At the HSE06 hybrid DFT level, a neutral fluorine vacancy (V_F) (site 3 of 4) in TiInTlF6 in Cm (pure-element reservoirs, 36-atom supercell) (remark: doubtful: it includes the strain energy of another functional's geometry) shows a formation enthalpy of 4.67 eV. At the PET-OMat-S (machine-learned potential) level, neutral manganese on the scandium site (Mn_Sc) in FeMnScB2 in I-4m2 (pure-element reservoirs, 25-atom supercell) shows a formation enthalpy of 1.95 eV. At the r2SCAN meta-GGA level, a neutral Al vacancy (next to 11 Al and 1 Ni) in NiAl8 in I4/mmm (27-atom cell, Ni-rich) (remark: doubtful) shows a formation enthalpy of 0.79 eV. According to HSE06 hybrid DFT, a neutral Ta vacancy (next to 8 Ta) in Ta3W in P4/mmm (32-atom cell, W-rich) (remark: doubtful: it includes the strain energy of another functional's geometry) has a formation enthalpy of 2.84 eV. According to DFT (PBEsol), a neutral niobium vacancy (V_Nb) in D022 Al3Nb (in the niobium-rich limit, using a cell of 36 atoms) has a formation enthalpy of 2.64 eV. At the r2SCAN meta-GGA level, neutral sulfur on the tellurium site (S_Te) in In2STe2 in Cm (pure-element reservoirs, 35-atom supercell) shows a formation enthalpy of -0.38 eV. According to DFT (PBEsol), neutral lithium in an interstitial position (Li_i) in SnCd3Pb4Se8 in Pm (pure-element reservoirs, 32-atom supercell) has a formation enthalpy of -0.50 eV. At the r2SCAN meta-GGA level, a neutral fluorine vacancy (V_F) in Ba2OFAt in C2/m (pure-element reservoirs, 30-atom supercell) (remark: doubtful: it includes the strain energy of another functional's geometry) shows a formation enthalpy of 6.52 eV. According to OFR2, neutral nickel on the selenium site (Ni_Se) in NiSe2V2O10 in P-1 (pure-element reservoirs, 30-atom supercell) (remark: doubtful: it includes the strain energy of another functional's geometry) has a formation enthalpy of 1.60 eV. At the r2SCAN meta-GGA level, neutral copper on the cobalt site (Cu_Co) in CuCo4Ta in F-43m (pure-element reservoirs, 24-atom supercell) shows a formation enthalpy of 0.34 eV. According to vdW-DF-cx, a neutral Co vacancy in Mg2RuCoSb2 in C2/c (24-atom cell, from the pure elements) (remark: doubtful: it includes the strain energy of another functional's geometry) has a formation enthalpy of 0.14 eV. At the r2SCAN meta-GGA level, a neutral Te vacancy (5-fold site) in Ca6LaTe8 in I4/mmm (30-atom cell, from the pure elements) shows a formation enthalpy of 1.04 eV. According to DFT (PBEsol), neutral oxygen in an interstitial position (O_i) in Mn2CrC in Cmcm (pure-element reservoirs, 24-atom supercell) has a formation enthalpy of -0.10 eV. According to DFT (PBEsol), a neutral Mg vacancy in MgSe2 in R-3m (24-atom cell, Se-rich) (remark: doubtful: the cell's symmetry or starting geometry may have kept it from a lower structure) has a formation enthalpy of 1.19 eV. According to r2SCAN meta-GGA, a neutral scandium self-interstitial (Sc_i) in Pb2ScNaO6 in R3 (pure-element reservoirs, 30-atom supercell) has a formation enthalpy of -5.91 eV. At the r²SCAN+D3(BJ)-ATM level, neutral scandium on the copper site (Sc_Cu) in Cu4ScP2 in P42/mnm (pure-element reservoirs, 28-atom supercell) (remark: doubtful: it includes the strain energy of another functional's geometry) shows a formation enthalpy of -0.29 eV. According to MACE-MPA-0 (machine-learned potential), neutral cobalt on the sulfur site (Co_S) in CoPS in Pmn21 (pure-element reservoirs, 24-atom supercell) has a formation enthalpy of 2.46 eV. At the r²SCAN+D3(BJ) level, a neutral titanium vacancy (V_Ti) in Ta5Ti2 in I4/mmm (in the tantalum-rich limit, using a cell of 35 atoms) (remark: doubtful: the cell's symmetry or starting geometry may have kept it from a lower structure) shows a formation enthalpy of 1.44 eV. At the HSE06 hybrid DFT level, a neutral palladium vacancy (V_Pd) in Zn4Pd2Pt3 in P-3m1 (pure-element reservoirs, 36-atom supercell) (remark: doubtful: it includes the strain energy of another functional's geometry) shows a formation enthalpy of 1.41 eV. According to vdW-DF-C09, a neutral Cr vacancy in Cr2Ru in Fd-3m (24-atom cell, Ru-rich) (remark: doubtful: it includes the strain energy of another functional's geometry) has a formation enthalpy of 1.92 eV. At the r²SCAN-L level, a neutral selenium vacancy (V_Se) (site 4 of 5) in Sn4Pb2Se5Te in P3m1 (pure-element reservoirs, 36-atom supercell) (remark: doubtful: it includes the strain energy of another functional's geometry) shows a formation enthalpy of 2.22 eV. At the HSE06 hybrid DFT level, a neutral antimony vacancy (V_Sb) (site 1 of 2) in Sr8Sb5S in I-4 (pure-element reservoirs, 28-atom supercell) (remark: doubtful: it includes the strain energy of another functional's geometry) shows a formation enthalpy of 1.12 eV. At the r²SCAN+D3(BJ)-ATM level, a neutral Cd vacancy (site 3 of 3) in Cd3ZnSe2Te2 in Pm (32-atom cell, from the pure elements) (remark: doubtful: it includes the strain energy of another functional's geometry) shows a formation enthalpy of 3.01 eV. At the r2SCAN meta-GGA level, neutral silver on the ruthenium site (Ag_Ru) in Sn4AgRu in Fmmm (pure-element reservoirs, 24-atom supercell) shows a formation enthalpy of 1.32 eV.